Simulation summary

Formula; Symmetry; Method; Remark; ΔE_mix vs. P2/m CoAgCu and P2/m CoAgRu [meV atom⁻¹]
Co4Ag4CuRu3; Cm; MACE-MPA-0 (machine-learned potential); doubtful: the cell and its end members may not have kept one structure; 16.45